According to r²SCAN+SOC, the (010) facet of monoclinic PdTeSe (space group P2<sub>1</sub>/m) (11.7 Å thick layer) has a work function of 5.08 eV.

According to WC, a neutral Te-on-Se antisite defect (Te<sub>Se</sub>) (next to 2 Mo and 1 Nb) in a sheet of NbMo<sub>2</sub>Se<sub>4</sub>Te<sub>2</sub> (27-atom simulation cell) (remark: doubtful) has a work function of 5.24 eV.

At the HSE level, a slab model of the (110) surface of LaY<sub>4</sub>Au<sub>5</sub> (approx. thickness 10 Å, Ag instead of the outermost Au) shows a work function of 3.25 eV.

According to TM, the (110) facet of tetragonal Ba<sub>3</sub>Ca (space group P4/mmm) (6.8 Å thick layer) has a work function of 2.45 eV.

At the r²SCAN level, the (100) facet of tetragonal ScIn<sub>4</sub>N<sub>5</sub> (space group I4/m) (3.6 Å thick layer) shows a work function of 4.51 eV.

At the HSE level, the (010) facet of monoclinic Y<sub>3</sub>Co<sub>2</sub>Sn<sub>3</sub> (space group C2/m) (4.3 Å thick layer) shows a work function of 4.06 eV.

At the r²SCAN+SOC level, the (11-20) facet of hexagonal Ti<sub>4</sub>C<sub>2</sub>AsP (space group P-6m2) (6.3 Å thick layer) shows a work function of 4.03 eV.

According to MVS, the (10-10) surface of ZrIrP (space group P-62m) (22.1 Å film) has a work function of 3.26 eV.

According to r²SCAN, the (110) facet of tetragonal V<sub>8</sub>Ru (space group I4/mmm) (18.8 Å thick layer) has a work function of 4.88 eV.

At the r²SCAN level, a (110) film of CrRh4 (about 13 Å thick ({210} on the underlying cubic axes), with Co for the outermost Rh) (remark: doubtful) shows a work function of 4.45 eV.

According to r²SCAN+SOC, the (110) facet of tetragonal Nb<sub>2</sub>VAu (space group P4/mmm) (6.8 Å thick layer) has a work function of 4.39 eV.

At the r²SCAN+D3(BJ)+SOC level, the (10-10) facet of trigonal Rh<sub>2</sub>Au<sub>3</sub>Zn<sub>4</sub> (space group P-3m1) (14.8 Å thick layer) shows a work function of 4.64 eV.

According to r²SCAN+rVV10, the (001) surface of Ba2AgO4 (space group I4/mmm) (12.9 Å film) has a work function of 3.57 eV.

According to SG4, a slab model of the (110) surface of Ta<sub>2</sub>AuAl (approx. thickness 8 Å, In instead of the outermost Al) has a work function of 4.40 eV.

According to HSEsol, the (100) facet of tetragonal LaRhNiAl<sub>2</sub> (space group P4/nmm) (8.5 Å thick layer) has a work function of 3.74 eV.

According to HSE, a slab model of the (001) surface of ZrMnGe (~14 Å thick, indexed on the ordered crystal's axes) (remark: doubtful) has a work function of 3.18 eV.